Simulation summary

Cs4Pt2S2TeSe in Cm, #8 | DFT-PBEsol (remark: without LO-TO splitting) | highest-frequency Γ mode without LO–TO splitting: 310 cm⁻¹
SrMgAsO4F in C2/c, #15 | DFT-r2SCAN | density ρ: 4.318 g/cc | avg. NN distance r_NN: 1.838 Å | lattice parameter a: 6.849 Å | lattice parameter b: 9.181 Å | lattice parameter c: 7.153 Å | interaxial angle β in the conventional cell: 112.7 °